First-principles data

## HfZrO4 in #7, biaxially strained by -1.5% in the (001) plane, cell otherwise fixed
r²SCAN results
electron effective mass m*: 2.02 mₑ

## K2TaNbO6 in Fm-3m
PBEsol results
electron effective mass m*: 0.38 mₑ

## GeTiO4 in #149, (0001)-plane biaxial strain: +0.5%
AM05 results
electron effective mass m*: 1.68 mₑ

## SnPtS4 in #10
PBE+D3(BJ) results
electron effective mass m*: 0.48 mₑ

## Al2PAs in #115, same cell size and shape as Ga2PAs
LDA results
electron effective mass m*: 0.28 mₑ

## CsCl-type CsH in Pm-3m, +2.25% shear strain between [110] and [001]
r²SCAN results
remark: doubtful
electron effective mass m*: 0.39 mₑ

## Cd2ZnS2Se in P3m1, +0.75% biaxial strain in the (0001) plane
LDA results
electron effective mass m*: 0.08 mₑ

## YSc2In2N5 in #160
RPBE results
electron effective mass m*: 0.58 mₑ

## NaLaTi2O6 in #38, (010)-plane biaxial strain: -2.4%
PBE results
remark: doubtful
electron effective mass m*: 0.58 mₑ

## PbAl2HfO6 in #155
LDA results
electron effective mass m*: 0.89 mₑ

## KLiNb2O6 in #146
PBE results
remark: doubtful
electron effective mass m*: 0.99 mₑ

## Hf2SiGeO8 in #47
PBEsol results
electron effective mass m*: 0.34 mₑ

## K2Li8NbSbO10 in #1
r²SCAN results
electron effective mass m*: 1.09 mₑ

## Ge4SSe3 in #26
rev-vdW-DF2 results
electron effective mass m*: 0.24 mₑ

## LiAgCS3 in #9
revPBE results
electron effective mass m*: 0.87 mₑ

## defect chalcopyrite ZnGa2Te4
LDA results
electron effective mass m*: 0.09 mₑ

## SnSiO4 in Cmmm, +3% shear strain between [010] and [100]
PBEsol results
electron effective mass m*: 0.27 mₑ

## PbCdSSe in #160
LDA (VWN) results
electron effective mass m*: 0.21 mₑ

## Na3BN2 in #14, (100)-plane biaxial strain: -1.6%
r²SCAN results
electron effective mass m*: 0.46 mₑ

## Al2CS in R3m, -2.4% biaxial strain in the (0001) plane
r2SCAN+D3(BJ) results
electron effective mass m*: 0.33 mₑ

## HfTiZr2O8 in #121, uniaxial [001] strain of -0.75%
PBE results
electron effective mass m*: 2.91 mₑ

## Mg3ZnSe4 in R-3m, at 6 GPa
PBEsol results
electron effective mass m*: 0.26 mₑ

## ilmenite-type ZnTiO3 in #148
LDA results
remark: doubtful
electron effective mass m*: 3.28 mₑ

## InGaAl4N6 in Cm
revPBE results
electron effective mass m*: 0.25 mₑ

## Sn3Si5 in #15, -3.6% [100] uniaxial strain, lateral dimensions fixed
PBE results
remark: doubtful
electron effective mass m*: 0.28 mₑ

## In2SbBr, 2D form
RPBE results
electron effective mass m*: 0.41 mₑ

## Na4SSe in #123, (001)-plane biaxial strain: -2%
r2SCAN+D3(BJ) results
electron effective mass m*: 0.29 mₑ

## SnGeO2 in #129
rev-vdW-DF2 results
electron effective mass m*: 0.29 mₑ

## Cd4S2SeTe in #8, (001)-plane biaxial strain: -1%
PBEsol results
electron effective mass m*: 0.07 mₑ

## Ba2TiSnO6 in #123, uniaxial [110] strain of +4.5%
LDA (VWN) results
remark: doubtful
electron effective mass m*: 0.41 mₑ

## Ca3BN3 in #123, uniaxial [100] strain of +2.25%
PBEsol results
electron effective mass m*: 0.35 mₑ

## CdZnTe2 in #8, (001)-plane biaxial strain: -1.5%
optB88-vdW results
electron effective mass m*: 0.07 mₑ